DFT results

At the DFT (r2SCAN) level, an O atom (bonded to 2 Ga and 1 Zn; 3.78 Å from the defect) at an O vacancy (charge 0; the missing O was bonded to 1 In, 1 Ga and 1 Zn; nearest metals Ga at 1.5 Å, In at 1.9 Å, Zn at 2.2 Å, Ga at 3.3 Å and Ga at 3.4 Å) in amorphous InGaZnO4 of low density (4.75 g/cm³) (remark: not checked against measurements; a learned potential made the glass; with the core hole its sign may differ) shows an O 1s binding energy shift without final-state effects, relative to the O average in the defect-free film of 0.12 eV and an initial-state contribution to the O 1s binding energy shift, referenced to the same atom with no defect present of -0.03 eV.